Computed values

Within HSE06 on r2SCAN geometries, a Zn atom (bonded to 5 O; to 4 O without the defect; 3.53 Å from the defect) at an O vacancy holding one H (charge +1; as H on metal; the missing O was bonded to 2 Ga and 1 Zn; nearest metals Zn at 2.0 Å, Ga at 2.5 Å, Ga at 3.3 Å, In at 3.6 Å and In at 3.7 Å) in low-density amorphous InGaZnO4 (4.75 g/cm³) (remark: such values missed their lab check; a learned potential made the glass; includes a lasting rearrangement of the glass) is found to have a C_Q(⁶⁷Zn) of 18.6 MHz.

Within LAK, LaIr2 in Fd-3m, #227 (geometry optimized at the r²SCAN level) is found to have a ρ₀ × λ, isotropic constant electron mean free path of 32.5 ×10⁻¹⁶ Ω m².

Within hybrid DFT (HSE06), H substituting for S in free-standing monolayer 2H-MoS2 (remark: such values missed their lab check) is found to have a trap level E_t − E_v (+/0) of 0.66 eV, a trap depth E_c − E_t (+/0) of 1.56 eV, a defect level ε(+1/0) with respect to the vacuum level of -5.71 eV, a trap level E_t − E_v (0/-) of 1.62 eV, a trap depth E_c − E_t (0/-) of 0.60 eV and a defect level ε(0/-1) with respect to the vacuum level of -4.75 eV.

the reaction Ta(CH3NCH2)(N(CH3)2)* → Ta(N(CH3)2)* + CH3NCH2* on N-terminated ε-TaN(10-11) was studied in rev-vdW-DF2, where its TS Ta···N distance (bond cleavage) equals 2.95 angstrom, its ν_imag of the transition state (magnitude, slab frozen) equals 118 cm-1, its net atomic Bader charges summed over the adsorbate in the transition state equals -0.77 e and its ΔZPE‡ (forward) equals -0.02 eV.

The band of the bend of OH bonded to Si (mixed with the Si-O stretch of OH bonded to Si; motion of the slab's own bonds; the 3rd highest in wavenumber of 3 such; one mode per cell) at the reacting site before the step O-H* + O-SiMe2(NMe2)* → (O)2SiMe2* + HNMe2 (earlier: SiMe2(NMe2)2 binds at O-H and loses NMe2 as HNMe2) on amorphous SiO2 with 4.1 OH/nm² (supercell cross-section 1.5 nm²) was studied in rev-vdW-DF2 (remark: such values missed their lab check in r2SCAN+rVV10; one small patch, and a learned potential made the glass), where its ν̃_harm equals 1036 cm-1.

Within HSE06 + Boltzmann transport with a constant mean free path, ZrIn3 in I4/mmm, #139 (geometry optimized at the r²SCAN level) (remark: not checked against measurements) is found to have a transverse orbital magnetoresistance Δρ/ρ at Bλ = 100 T nm (averaged over three axes) of 1.5 %, a transverse orbital magnetoresistance Δρ/ρ at Bλ = 1000 T nm (averaged over three axes) of 46 %, an ordinary (orbital) longitudinal magnetoresistance averaged over three axes at a field–mean-free-path product of 100 T nm of 0.96 % and an ordinary (orbital) longitudinal magnetoresistance averaged over three axes at a field–mean-free-path product of 1000 T nm of 25 %.

Within RPBE on r2SCAN+rVV10 geometries, one Rh atom on free-standing monolayer 1T-PtSe2 with one Pt vacancy (remark: the same calculation in r2SCAN+rVV10 missed its lab check; a much deeper state that heals the lattice may be missing; a lower state that displaces an atom of the sheet isn't counted) is found to have a depth of the deepest binding site below the free-atom energy (positive if bound) of 5.38 eV and an energy relative to an adatom on the pristine sheet at its deepest site of -2.90 eV.

Within r2SCAN-D4//ωB97X-D3(BJ), Cl⁺ fragment ion production via e⁻ + NiClBr → NiBr + Cl⁺ + 2e⁻ in the gas phase (remark: not checked against measurements) is found to have a thermodynamic threshold (T = 0 K) of 17.25 eV.

The initial uptake of bis(cyclopentadienyl)cobalt after the inhibitor bis(dimethylamino)dimethylsilane (100 Pa; a full layer wherever it stays) on clean Cu(111) vs. amorphous SiO2 with 4.1 OH/nm² (under 10 Pa of precursor) was studied in transition-state theory on rev-vdW-DF2//r2SCAN+rVV10 (no better than guessing on published processes) (remark: this method missed its lab check on sticking probabilities; first steps on ideal surfaces, not a film's selectivity; one patch of a glass that a learned potential made; the slab has a lower form; this approach missed its lab check on selectivity; uptake on Cu(111) may be too high; uptake on SiO2 may be too high), where its base-10 logarithm of the uptake rate on Cu(111) relative to SiO2 at 150 °C equals 24.6 and its base-10 logarithm of the uptake rate on Cu(111) relative to SiO2 at 250 °C equals 19.8.

Within PBE0-D3(BJ)/SMD//B3LYP-D4, the HF + GaCl2(PH2)(H2O) reaction yielding PH3 + GaFCl2(H2O) in water (in pure water, 1 M undissociated molecules, continuum solvation only) (remark: checked against only a few measurements; the continuum hydrates HF too weakly) is found to have a free energy of reaction ΔG_r (T = 25 °C) of -33.6 kJ mol⁻¹.

A Zn atom (neighbours O at 1.82, 1.89 and 1.89 Å; nearest metal Zn at 2.71 Å; 2.44 Å from the defect) at an O vacancy (charge +2; the missing O was bonded to 4 Zn; nearest metals Zn at 2.1 Å, Zn at 2.3 Å, Zn at 2.3 Å, Zn at 2.4 Å and Zn at 2.9 Å) in Ga-Zn-O in the amorphous phase (Ga:Zn at. ratio 1:5) was studied in HSE06 on r2SCAN geometries (remark: such values missed their lab check; a learned potential made the glass), where its C_Q(⁶⁷Zn) equals 58.4 MHz and its asymmetry η_Q of the quadrupole coupling tensor equals 0.44.

Within DFT (r2SCAN), an O atom (bonded to 2 In and 2 Zn; 2.40 Å from the defect) at an O vacancy (charge +2; the missing O was bonded to 2 In, 1 Ga and 1 Zn; nearest metals Ga at 2.1 Å, In at 2.4 Å, In at 2.5 Å, Zn at 2.7 Å and In at 3.0 Å) in a-InGaZnO (In:Ga:Zn = 4:2:3) (remark: not checked against measurements; a learned potential made the glass; without the cell's charged background, about 0.2 eV higher per unit of positive charge; with the core hole its sign may differ) is found to have an O 1s binding energy shift in the initial-state approximation, relative to the O mean in the pristine film of 0.45 eV and an O 1s binding energy shift in the initial-state approximation, relative to the same atom without the defect of 0.61 eV.